ScZrRu2 (I4/mmm) | DFT-LDA | density of states within about 0.4 eV of the Fermi level 0.535 states/eV per atom
Cs₂SnZn₂Te₄ (C2/m, #12) | HSE06 hybrid DFT | calculated smallest direct gap 1.480 eV
Ga5PAs4 (I-4m2), on the lattice of In5PAs4 | r2SCAN meta-GGA (remark: without LO-TO splitting) | top optical phonon 276 cm⁻¹
Pt4Sn3SiS4 (P1) | DFT (PBEsol) | calculated band gap 0.61 eV
TaWRu (Amm2, #38) | r2SCAN meta-GGA | energy of formation -0.08 eV per atom
Li3ClI2 (Imm2), +1.5% biaxial strain in the (001) plane | DFT (PBEsol) | static permittivity 5.2
L21 FeCo₂Ge, -1.2% uniaxial deformation along [110] | DFT (PBEsol) | calculated band gap 0.00 eV
SrHSI (P6₃mc, #186) | r2SCAN meta-GGA (remark: doubtful) | hole mass (harmonic mean over directions) 1.787 m_e
GaAl₂Bi₃ (Imm2, #44) | PET-OMat-S (machine-learned potential) | shear modulus (Hill average) 20.89 GPa | Young's modulus (Hill average) 52.50 GPa | Poisson's ratio (Hill average) 0.256 | longitudinal speed of sound in a polycrystal 3.217 km/s | transverse speed of sound in a polycrystal 1.841 km/s | elastic Debye temperature 188.6 K
CsKOsO4 (I-4), on the lattice of CsRbOsO4 | r2SCAN meta-GGA (remark: without LO-TO splitting) | top optical phonon 891 cm⁻¹
RhPtAl2 (Pmmm) | DFT (PBEsol) | density of states within about 0.2 eV of the Fermi level 0.296 states/eV per atom | mean Fermi velocity 7.074 10⁵ m/s | shear modulus (Hill average) 74.77 GPa | Young's modulus (Hill average) 200.3 GPa | Drude plasma energy (mean over directions) 6.464 eV | resistivity times mean free path, ρλ (mean over directions) 11.36 10⁻¹⁶ Ω m²
ErAlO₃ (R3̄c, #167) | r2SCAN meta-GGA (remark: without LO-TO splitting) | top optical phonon 783 cm⁻¹